When the gas-phase DEA channel Hf(SiCl$_3$)Cl$_3$ + e⁻ → HfCl$_3$ + SiCl$_3$⁻ is calculated with ωB97M-V//ωB97X-D3(BJ) (remark: not checked against measurements), the thermochemical onset at 0 K is -0.22 eV. We ran r2SCAN-D4//ωB97X-D3(BJ) on the gas-phase ion-pair formation e⁻ + BMeCl → BMe⁺ + Cl⁻ + e⁻ (remark: not checked against measurements) and found that its thermochemical onset at 0 K is 9.30 eV. When the gas-phase dissociative ionization e⁻ + InMe2(NH2) → InMe2 + NH2⁺ + 2 e⁻ is calculated with ωB97M-V//ωB97X-D3(BJ) (remark: not checked against measurements), the thermochemical onset at 0 K is 14.41 eV. When the TeOCl$_2$ + O⁺ + 2e⁻ channel in the electron ionization of gas-phase TeO$_2$Cl$_2$ is calculated with CCSD(T)//ωB97X-D3(BJ) (remark: not checked against measurements), the thermochemical onset at 0 K is 15.63 eV. We ran ωB97M-V//ωB97X-D3(BJ) on dissociative electron capture by Pb(OH) to form Pb + OH⁻ in the gas phase (remark: not checked against measurements; an atom's spin-orbit lowering may be too small) and found that its thermochemical onset at 0 K is 1.13 eV. We ran CCSD(T)//ωB97X-D3(BJ) on the dissociative attachment process e + AlH$_2$ → H⁻ + AlH in the gas phase (remark: not checked against measurements) and found that its thermochemical onset at 0 K is 1.31 eV. We ran PBE0-D3(BJ)//ωB97X-D3(BJ) on electron ionization of gaseous Hf(NH$_2$)$_2$ with neutral loss of Hf(NH$_2$) to leave NH$_2$⁺ and 2 free electrons (remark: not checked against measurements; the spin-orbit correction may lower a closed shell slightly too much) and found that its thermochemical onset at 0 K is 15.44 eV. We ran PBE0-D3(BJ)//ωB97X-D3(BJ) on electron ionization of gaseous IrO(OH) with neutral loss of IrO to leave OH⁺ and 2 free electrons (remark: not checked against measurements; a ground state's spin is unsure) and found that its thermochemical onset at 0 K is 17.27 eV. When the gas-phase dissociative ionization e⁻ + c-C3F6O → C2F3O (SMILES F[C]1OC1(F)F) + CF3⁺ + 2 e⁻ (parent molecule: hexafluoropropylene oxide) is calculated with B2GP-PLYP-D3(BJ)//ωB97X-D3(BJ) (remark: this method's mean absolute error is over its lab check's limit), the thermochemical onset at 0 K is 13.15 eV. When the gas-phase dissociative ionization e⁻ + MoCl3(OMe) → MoCl2(OMe) + Cl⁺ + 2 e⁻ is calculated with r2SCAN-D4//ωB97X-D3(BJ) (remark: not checked against measurements), the thermochemical onset at 0 K is 16.61 eV. When the gas-phase dissociative ionization e⁻ + SiI(NMe2) → SiI⁺ + NMe2 + 2 e⁻ is calculated with PBE0-D3(BJ)//ωB97X-D3(BJ) (remark: not checked against measurements), the thermochemical onset at 0 K is 11.10 eV. When the reaction CoF$_2$Cl(g) + e⁻ → CoFCl⁻(g) + F(g) is calculated with B2GP-PLYP-D3(BJ)//ωB97X-D3(BJ) (remark: not checked against measurements; spin-contaminated), the thermochemical onset at 0 K is 0.64 eV.